First-principles data

Compound	Space group	Case	Functional	Formation energy [eV per atom]	experiment
trigonal Ba₂H₃(BH₄)	P3m1	-	r2SCAN meta-GGA	-0.57	-
chalcopyrite CuBTe₂	-	-	HSE06 hybrid DFT	0.03	-
tetragonal ThNBr	P4/nmm	-	r²SCAN+D4	-2.27	-
cubic SmMgAu₂	Fm3̄m	-	r2SCAN meta-GGA	-0.79	-
orthorhombic GdLu₂Cd₃	Cmmm	-	r2SCAN meta-GGA	-0.33	-
Cs5C8	R-3m	-	r²SCAN+rVV10	-0.04	-
hexagonal GdCu₅	P6/mmm	-	r2SCAN meta-GGA	-0.17	-
cubic NiH	Fm3̄m	-	r2SCAN meta-GGA	-0.01	formation enthalpy -4.4 kJ/mol
Rb2CdO2	Pbcn	-	r2SCAN meta-GGA	-1.25	-
orthorhombic Sr₂P₂O₇	Pnma	-	r2SCAN meta-GGA	-3.02	-
tetragonal BaCa₃Sb₂	P4/nmm	-	DFT (PBE)	-0.92	-
orthorhombic BaCaSiSeS₃	Pnma	-	r2SCAN meta-GGA	-1.77	-
cubic FeCoGa₂	Fm3̄m	no spin	r2SCAN meta-GGA	0.00	-
monoclinic KNbB₂O₆	Cc	-	r2SCAN meta-GGA	-2.69	-
monoclinic Ca₄AsCl₅	C2/m	-	r²SCAN+rVV10	-2.47	-
Y2PoO2	C2/c	-	HSE06 hybrid DFT	-3.05	-